DFT results

We ran r2SCAN meta-GGA on Eu2(AsO4)(CO3) (P-1, #2) and found that its volume is 13 Å^3/atom.

When Na2SbB3O8 (P21/c, #14) is calculated with r2SCAN meta-GGA, the mean net atomic charge of Na from Bader analysis is 0.90 e, the mean net atomic charge of Sb from Bader analysis is 3.14 e, the mean net atomic charge of B from Bader analysis is 2.43 e and the mean net atomic charge of O from Bader analysis is -1.53 e.

When Ti3CTe3 (P21/m) is calculated with HSE06 hybrid DFT, the calculated band-gap energy is 0.0 eV.

We ran r2SCAN meta-GGA on UMn4Al8 (I4/mmm, #139) and found that its U 6d orbital occupancy per atom is 3.2, its mean energy of the filled uranium 6d states measured from the Fermi level is -2.69 eV, its U 5f orbital occupancy per atom is 2.9, its mean energy of the filled uranium 5f states measured from the Fermi level is -0.57 eV, its Mn 3d orbital occupancy per atom is 5.8 and its mean energy of the filled manganese 3d states measured from the Fermi level is -2.28 eV.